DFT results

## rubidium perrhenate (RbReO₄) (Pnma)
HSE06 results
computed least direct gap: 6.02 eV

## thortveitite-type magnesium pyroarsenate
r2SCAN+rVV10 results
formation energy: -2.10 eV/atom

## Be₄CoSi (P6̄m2)
r2SCAN results
formation energy: -0.09 eV/atom

## Fe8Sb2O15 (R32)
r2SCAN+U results
density: 4.95 g/cm³
energy above competing phases: 24 meV/atom

## Ga₃₁Ho₁₆Sb (Cm)
HSE06 results
formation energy: -0.71 eV/atom

## WV₁₂Ta₇S₃₈ (P3)
r2SCAN results
formation energy: -1.10 eV/atom

## Sr2LaV2O7 (C2/m)
r2SCAN results
formation energy: -3.17 eV/atom

## Cu₃IrMg₂ (R3̄m)
r2SCAN results
shear modulus: 52 GPa
Young's modulus: 139 GPa

## L21-AlTiNi₂
r2SCAN results
volume: 12.5 Å³/atom

## PdAl2O4H (P63/mmc)
r2SCAN results
formation energy: -2.34 eV/atom

## indium nitride (InN) (F4̄3m)
r2SCAN+rVV10 results
bulk modulus: 143 GPa
lab value: InN (wurtzite, P63mc): bulk modulus = 144 GPa (X-ray diffraction)

## Zn₃Ni (P6₃/mmc), (213̄0) slab, NM calculation
r2SCAN results
surface energy: 1.22 J/m2